compound	space group	case	theory	remark	result
(10-10)-oriented Cu2V surface	P6/mmm, #191	17.9 Å thin film	WC	-	density of states N(E) averaged over approximately E_F ± 0.2 eV 0.743 states/eV per atom
NiFe5	-	(010) film, ~15 Å slab cut parallel to {110} of the cubic parent structure, with Ru occupying the outermost Fe sites	GGA-PBEsol	doubtful	density of states N(E) averaged over approximately E_F ± 0.2 eV 1.560 states/eV per atom; spin polarization around the Fermi energy 4.75 %; largest atomic spin magnetic moment 1.597 Bohr magnetons
AuPdLaGe2	P4/nmm, #129	-	HSE12	-	density of states N(E) averaged over approximately E_F ± 0.2 eV 0.300 states/eV per atom
platinum monoboride	-	(11-20) film, ~9 Å thick, outermost Pt replaced by Ni	GGA-PBEsol	-	density of states N(E) averaged over approximately E_F ± 0.2 eV 0.226 states/eV per atom
Si5CGe4	Cm	-	r2SCAN meta-GGA	-	density of states N(E) averaged over approximately E_F ± 0.2 eV 0.039 states/eV per atom
(1 1 0)-oriented Ga2Ag7Au2 surface	C2/m, #12	9.3 Å thin film	HSE06 hybrid DFT	-	density of states N(E) averaged over approximately E_F ± 0.2 eV 0.282 states/eV per atom
tetraberyllium boride	P4/nmm, #129	-	HISS	-	density of states N(E) averaged over approximately E_F ± 0.2 eV 0.072 states/eV per atom
Pt4Rh4Ru	-	(100) film, ~8 Å thick, indexed on the ordered crystal's axes, outermost Pt replaced by Ni	GGA-PBEsol	-	density of states N(E) averaged over approximately E_F ± 0.2 eV 1.629 states/eV per atom
(1 0 0)-oriented InPd7 surface	I4/mmm, #139	9.8 Å thin film	vdW-DF-cx	-	density of states N(E) averaged over approximately E_F ± 0.2 eV 1.306 states/eV per atom
(0 1 0)-oriented lithium ozonide surface	Imm2, #44	7.5 Å thin film	optB88-vdW	-	density of states N(E) averaged over approximately E_F ± 0.2 eV 0.204 states/eV per atom
(1 1 0)-oriented ZnNiRhV surface	P4mm, #99	5.7 Å thin film	HSE06 hybrid DFT	-	density of states N(E) averaged over approximately E_F ± 0.2 eV 0.508 states/eV per atom
WPd2	Immm	(100) surface, 4.1 Å film	r2SCAN meta-GGA	doubtful	density of states N(E) averaged over approximately E_F ± 0.2 eV 1.111 states/eV per atom
TaPt2	-	(001) film, about 8 Å thick ({11-20} on the underlying hexagonal axes)	r2SCAN meta-GGA	-	density of states N(E) averaged over approximately E_F ± 0.2 eV 0.467 states/eV per atom
(10-11)-oriented Al2CuAg2 surface	R-3m, #166	4.9 Å thin film	HISS	-	density of states N(E) averaged over approximately E_F ± 0.2 eV 0.252 states/eV per atom
(10-10)-oriented NiCo5Fe6 surface	P-3m1, #164	10.3 Å thin film	HSE06 hybrid DFT	-	density of states N(E) averaged over approximately E_F ± 0.2 eV 0.168 states/eV per atom; spin polarization around the Fermi energy 31.33 %
YTi2S4I	P4/mmm	(101) surface, 8.3 Å film	r2SCAN meta-GGA	doubtful: the cells may differ in a second way, such as a distortion that only some of them made, so their differences needn't come from the stated change	density of states N(E) averaged over approximately E_F ± 0.2 eV 0.573 states/eV per atom
(1 1 0)-oriented Al2InIr3 surface	P4/mmm, #123	4.2 Å thin film	r2SCAN meta-GGA	-	density of states N(E) averaged over approximately E_F ± 0.2 eV 0.740 states/eV per atom
LaAu2Ag2	I4/mmm	(100) surface, 8.0 Å film	DFT-LDA	doubtful	density of states N(E) averaged over approximately E_F ± 0.2 eV 0.475 states/eV per atom
YBa2S3	-	(10-10) film, ~14 Å thick, indexed on the ordered crystal's axes, outermost Ba replaced by Pb	BLYP	-	density of states N(E) averaged over approximately E_F ± 0.2 eV 0.411 states/eV per atom
(1 1 0)-oriented CuY2La surface	P4/mmm, #123	7.4 Å thin film	GGA-PBEsol	-	density of states N(E) averaged over approximately E_F ± 0.2 eV 1.492 states/eV per atom
Sc3GeS2	-	(001) film, ~11 Å slab cut parallel to {110} of the cubic parent structure, with Y occupying the outermost Sc sites	HSE12s	-	density of states N(E) averaged over approximately E_F ± 0.2 eV 0.375 states/eV per atom
ZnRh2	I4/mmm, #139	-	LDA+SOC	-	density of states N(E) averaged over approximately E_F ± 0.2 eV 1.265 states/eV per atom; mean carrier speed at the Fermi energy 2.739 10⁵ m/s
AuCa6Sb2	-	(10-10) film, ~14 Å thick, indexed on the ordered crystal's axes, outermost Ca replaced by Sr	v2-sregTM	-	density of states N(E) averaged over approximately E_F ± 0.2 eV 0.458 states/eV per atom
Zr2CuZn6	P-3m1	(0001) surface, 11.0 Å film	BEEF-vdW	-	density of states N(E) averaged over approximately E_F ± 0.2 eV 0.876 states/eV per atom